First-principles data

Calculations on ordered In$_{0.5}$Ga$_{0.5}$P (P3m1, trigonal) with vdW-DF yield a lowest q = 0 optical phonon frequency ν$_{opt}$ (minus sign if imaginary) of 60.86 cm-1.